intermetallic SrCaLa2Rh (space group P4/mmm); r²SCAN; formation energy per atom: -0.32 eV atom⁻¹
Ta5CuS (space group F-43m); r²SCAN; formation energy per atom: -0.30 eV atom⁻¹
Cs2NaPbF6 (cesium sodium lead fluoride) (space group Fm-3m); r²SCAN; formation energy per atom: -2.73 eV atom⁻¹
Na3NiIn2O6 (sodium nickel indium oxide) (space group C2/m); r²SCAN+U; formation energy per atom: -1.72 eV atom⁻¹
YPtCuIn (space group F-43m); r²SCAN; formation energy per atom: -0.69 eV atom⁻¹
intermetallic Zr3Co2Zn9 (space group Immm); r²SCAN; formation energy per atom: -0.23 eV atom⁻¹
RbTlMo2O8 (rubidium thallium molybdenum oxide) (space group P-3m1); r²SCAN; formation energy per atom: -1.88 eV atom⁻¹
HfTi2Ni2Pd2As4 (space group Pm); r²SCAN; formation energy per atom: -0.77 eV atom⁻¹
intermetallic URuGa5 (space group P4/mmm); r²SCAN; formation energy per atom: -0.44 eV atom⁻¹
intermetallic PaCoAu (space group Cmcm); r²SCAN; formation energy per atom: -0.38 eV atom⁻¹
Mg2Ag3Ga (space group Cmmm); r²SCAN; formation energy per atom: -0.13 eV atom⁻¹
Ag5Te6 (silver telluride) (space group C2/m); r²SCAN+rVV10; formation energy per atom: 0.04 eV atom⁻¹
Ti3Zn2Ga4 (space group C2/m); r²SCAN; formation energy per atom: -0.39 eV atom⁻¹
KYbP2O7·2H2O (space group P21/c); r²SCAN; formation energy per atom: -2.18 eV atom⁻¹
Fr2NaGdI6 (francium sodium gadolinium iodide) (space group Fm-3m); r²SCAN+rVV10; formation energy per atom: -1.66 eV atom⁻¹
ThB4O8 (space group C2/c); r²SCAN; formation energy per atom: -2.95 eV atom⁻¹
InNb2F11 (indium niobium fluoride) (space group Ibam); r²SCAN; formation energy per atom: -3.12 eV atom⁻¹
Rb2Bi(IO3)5 (space group Aem2); r²SCAN; formation energy per atom: -0.73 eV atom⁻¹
intermetallic Nb3Ru4Cu (space group I4/mmm); r²SCAN; formation energy per atom: -0.28 eV atom⁻¹
Cs3Gd2Cl9 (space group R-3c); r²SCAN+rVV10; formation energy per atom: -2.60 eV atom⁻¹
intermetallic AgZnAl2 (space group P2/m); r²SCAN; formation energy per atom: 0.01 eV atom⁻¹
Pb2TmSbO6 (space group C2/m); r²SCAN; formation energy per atom: -2.10 eV atom⁻¹
Rh2IrPt2 (space group Immm); r²SCAN; formation energy per atom: -0.02 eV atom⁻¹
La3In5S12 (lanthanum indium sulfide) (space group Ia-3d); r²SCAN+rVV10; formation energy per atom: -1.44 eV atom⁻¹
Sr2CdCl6 (space group P21/c); r²SCAN+rVV10; formation energy per atom: -2.42 eV atom⁻¹
Rb2Sc2NpSe6 (rubidium scandium neptunium selenide) (space group C2/m); r²SCAN+rVV10; formation energy per atom: -1.81 eV atom⁻¹
Ir2FeGa (space group P4/mmm); r²SCAN; formation energy per atom: -0.33 eV atom⁻¹
Ba3CaPu2O9 (barium calcium plutonium oxide) (space group P-3m1); r²SCAN; formation energy per atom: -3.18 eV atom⁻¹
Y2Ta4Co3C3 (space group C2/c); r²SCAN; formation energy per atom: -0.43 eV atom⁻¹
intermetallic Ba6Mg5Zn (space group Cmmm); r²SCAN; formation energy per atom: -0.06 eV atom⁻¹
Na4ScPa3Te8 (sodium scandium protactinium telluride) (space group R-3m); r²SCAN+rVV10; formation energy per atom: -1.15 eV atom⁻¹
Sr4Se3S (space group P2/c); r²SCAN+rVV10; formation energy per atom: -2.41 eV atom⁻¹